Simulation summary

| Formula | Symmetry | System | Method | Average volume per atom [Å3/atom] |
|---|---|---|---|---|
| CaCdNi5Zn5 | P3m1, No. 156 | - | MACE-MPA-0 (machine-learned potential) | 15.0 |
| Ta2CN | P4/nmm | +1% biaxial strain in the (100) plane | DFT (PBE) | 11.2 |